Simulation summary

When Sc2TiSe4 in Cmmm is calculated with PBEsol+SOC, the magnetic moment is 0.11 μB per atom. When tetragonal MgAg₂SnSe₄ in I4̄2m is calculated with TASK, the calculated direct band gap is 1.077 eV. We ran PET-MAD-S 1.6 (machine-learned potential) on trigonal SrZrV₂O₈ in P3̄m1 and found that its compression modulus is 75 GPa. We ran PET-OMAD-S (machine-learned potential) on hexagonal Ti₃C₂Ga in P6₃/mmc and found that its heat of formation is -0.89 eV per atom. We ran PET-OMat-S+D3(BJ) (machine-learned potential) on monoclinic Te₄Sb₃AsSe₂ in Cm and found that its lowest zone-center optical phonon frequency (negative if imaginary) is 44.08 cm⁻¹. We ran r2SCAN on SrTaP2O8 in C2/m (+2% biaxial strain in the (001) plane) (remark: without LO-TO splitting) and found that its highest Γ-point phonon frequency is 1200 cm⁻¹. When monoclinic BaSr₂CaSe₄ in P2/m (-3% axial strain along [100] at fixed cross-section) is calculated with mBEEF, the calculated band gap is 2.78 eV. When monoclinic MoW₃ in P2/m is calculated with PBEsol, the electronic DOS in a window of about ±0.2 eV centered on the Fermi energy is 0.490 states/eV per atom, the ⟨v_F⟩ is 7.416 10⁵ m/s, the isotropically averaged Drude plasma energy is 7.847 eV and the bulk resistivity × MFP, directional mean is 7.464 10⁻¹⁶ Ω m².